DFT results

compound, symmetry, case, experiment, theory, remark, result
9R-ZnS, R3m, "(11-20) surface, 7.5 Å film", -, LDA, -, nearest-neighbor distance averaged over all atoms 2.238 angstrom; slab thickness between the outermost nuclei 5.969 angstrom; shortest interatomic distance 2.214 angstrom
intermetallic InAu2Bi, "P-6m2, #187", -, -, optB88-vdW, -, formation energy -0.1 eV per atom
Cu4In3GaO8, P-3m1, "neutral In vacancy (site 2 of 2), 48-atom cell", -, PBEsol, -, computed electronic gap between occupied and empty levels 0.000 eV
rutile germanium(IV) oxide(100) surface, "P42/mnm, #136", 11.1 Å thick, -, r²SCAN, -, CBM depth below vacuum 6.0 eV
Ti2NbVO8, P1, -, -, revPBE, "doubtful: the moment doesn't fit the electron count, so bands are partly filled on this k-mesh", computed widest band gap in the vicinity of the Fermi level 2.126 eV; computed electronic gap between occupied and empty levels 0.000 eV
3R-moly disulfide, -, "nanosheet, 2-layer-thick film", MoS2 (P63/mmc): electron affinity = 4 eV, PBE+D3(BJ), doubtful, CBM depth below vacuum 4.1 eV
ordered Hf0.75Zr0.25S2, "P-3m1, #164", "neutral S vacancy (VS) (site 2 of 4), 36-atom cell, chemical potentials of the pure elements", -, PBE+D3(BJ), -, formation energy E_f 4.1 eV
cesium gold oxide CsAuO, "Cmcm, #63", "(100) facet, 11.6 Å thick", -, r²SCAN, -, γ_surf 0.2 J/m2
ordered Sn0.5Ge0.5O2(110) surface, "I41md, #109", 6.9 Å thick, -, PBEsol, -, γ_surf 1.1 J/m2
NbSiC2, P63mc, "(10-10) surface, 13.8 Å film", -, LDA, -, density of states within about 0.2 eV of the Fermi energy 0.279 states/eV per atom
Cd4Se3Te, P4/mmm, "Cl substituting for Te, 1 in 4", -, r²SCAN, doubtful, substitution energy -1.6 eV
ordered Ga1.5Al0.5NAs, "Cmm2, #35", "neutral As-on-Ga antisite (AsGa) (site 1 of 2), periodic cell with 32 atoms", -, RPBE, -, density of states within about 0.4 eV of the Fermi energy 0.080 states/eV per atom